Calculated properties

PET-MAD, by classical dynamics predicts that lanthanum cobalt oxide in R-3c (element: O, temperature: 1200, vacancies: 2) has an activation energy of oxygen self-diffusion with 2% vacancies on the oxygen sublattice from molecular dynamics with a universal machine-learning interatomic potential of 0.11 eV.
PET-OMat, by classical dynamics gives LaBiUO6 in P3m1 (element: O, temperature: 1200, vacancies: 2) (remark: the mean slope of a curved Arrhenius plot) an activation energy of oxygen self-diffusion with 2% vacancies on the oxygen sublattice from molecular dynamics with a universal machine-learning interatomic potential of 0.43 eV.